At the r2SCAN+D3(BJ)-ATM level, a neutral strontium monovacancy (V_Sr) (16-fold site) in SrPt3 in R-3m, rhombohedral (Pt-rich limit, 36-atom supercell) shows a defect formation energy of 0.41 eV.
According to MACE-MPA-0 (machine-learned potential), a neutral ruthenium antisite on the gallium site (Ru_Ga) in Ru2PtGa4 in I4/mmm, tetragonal (28-atom supercell, elemental reference states) has a defect formation energy of 2.02 eV.
According to DFT-r2SCAN, a neutral carbon antisite on the nitrogen site (C_N) in Ta6CN2 in P-3m1, trigonal (36-atom supercell, elemental reference states) has a defect formation energy of 0.34 eV.
According to DFT-PBEsol, a neutral selenium antisite on the scandium site (Se_Sc) (next to 4 As and 2 Se) in Sc2AsSe in P4/mmm, tetragonal (32-atom supercell, elemental reference states) has a defect formation energy of 5.26 eV.
At the MS1 level, a neutral boron interstitial (B_i) in Zr4CuC2 in Cmcm, orthorhombic (28-atom supercell, elemental reference states) (remark: doubtful: it includes the strain energy of another functional's geometry) shows a defect formation energy of 1.16 eV.
At the DFT-PBEsol level, a neutral Ge vacancy (site 2 of 2) in Rb3KZn2Ge2 in Pm (32-atom cell, from the pure elements) shows a defect formation energy of 1.85 eV.
At the vdW-DF2 level, a neutral hydrogen interstitial (H_i) in MoGaO4 in I41md, tetragonal (36-atom supercell, elemental reference states) (remark: doubtful: it includes the strain energy of another functional's geometry) shows a defect formation energy of 0.35 eV.
According to DFT-HSE06, a neutral O vacancy (site 2 of 4) in BaLaNiBiO6 in Cm (30-atom cell, from the pure elements) (remark: doubtful: it includes the strain energy of another functional's geometry) has a defect formation energy of 0.22 eV.
At the DFT (LDA) level, a neutral nitrogen monovacancy (V_N) in c-trizirconium tetranitride (Zr-rich limit, 28-atom supercell) (remark: doubtful: it includes the strain energy of another functional's geometry) shows a defect formation energy of -0.07 eV.
At the DFT-HSE06 level, a neutral native vanadium interstitial in Ta6NbVC4 in P3m1, trigonal (48-atom supercell, elemental reference states) (remark: doubtful: it includes the strain energy of another functional's geometry) shows a defect formation energy of 3.23 eV.
At the DFT-PBEsol level, a neutral lanthanum monovacancy (V_La) (site 1 of 4) in La4Y2O9 in Cm, monoclinic (30-atom supercell, elemental reference states) shows a defect formation energy of 12.72 eV.
At the DFT-PBEsol level, a neutral tin monovacancy (V_Sn) (next to 5 Se and 1 Te) in Sn3Ge3Se5Te in P1, triclinic (36-atom supercell, elemental reference states) shows a defect formation energy of 0.98 eV.
At the PET-MAD-S 1.6 (machine-learned potential) level, a neutral native lutetium interstitial (Lu_i) in LuPt2Si2 in P4/nmm, tetragonal (30-atom supercell, elemental reference states) shows a defect formation energy of 3.05 eV.
At the DFT-r2SCAN level, a neutral zinc monovacancy (V_Zn) in Ni5ZnAl2 in Cmmm, orthorhombic (32-atom supercell, elemental reference states) shows a defect formation energy of 2.18 eV.
At the MACE-MPA-0 (machine-learned potential) level, a neutral Zn-on-Ru antisite in TiRuZn in I4mm (27-atom cell, from the pure elements) shows a defect formation energy of 0.98 eV.
According to DFT-PBEsol, a neutral aluminum monovacancy (V_Al) in LaInAl in Pnma, orthorhombic (24-atom supercell, elemental reference states) has a defect formation energy of 1.36 eV.
At the r2SCAN+D3(BJ) level, a neutral lithium interstitial (Li_i) in HfVO4 in P2/c, monoclinic (24-atom supercell, elemental reference states) (remark: doubtful: it includes the strain energy of another functional's geometry) shows a defect formation energy of -0.70 eV.
At the vdW-DF3-opt2 level, a neutral gallium antisite on the indium site (Ga_In) (next to 4 As) in In3GaAs3Sb in Amm2, orthorhombic (32-atom supercell, elemental reference states) (remark: doubtful: it includes the strain energy of another functional's geometry) shows a defect formation energy of -0.04 eV.
According to PET-OMat-S (machine-learned potential), a neutral scandium antisite on the gallium site (Sc_Ga) in ScCoNiGa in F-43m, cubic (32-atom supercell, elemental reference states) has a defect formation energy of 0.68 eV.
According to optPBE-vdW, a neutral Zr vacancy (site 2 of 2) in Zr4InSiC2 in P-6m2 (32-atom cell, from the pure elements) (remark: doubtful: it includes the strain energy of another functional's geometry) has a defect formation energy of 4.74 eV.
According to DFT-HSE06, a neutral oxygen monovacancy (V_O) in La3GaO in C2/m, monoclinic (30-atom supercell, elemental reference states) (remark: doubtful: it includes the strain energy of another functional's geometry) has a defect formation energy of 6.04 eV.
At the DFT-r2SCAN level, a neutral titanium antisite on the molybdenum site (Ti_Mo) in TiMoAlN in P-3m1, trigonal (32-atom supercell, elemental reference states) shows a defect formation energy of -2.49 eV.
According to SevenNet-l3i5 (machine-learned potential), a neutral antimony monovacancy (V_Sb) in Sc6WSb2 in P31m, trigonal (27-atom supercell, elemental reference states) has a defect formation energy of 3.12 eV.
At the DFT-PBEsol level, a neutral selenium monovacancy (V_Se) (next to 1 Cd and 3 Zn) in MgCdZn6Se8 in P-4m2, tetragonal (32-atom supercell, elemental reference states) shows a defect formation energy of 3.02 eV.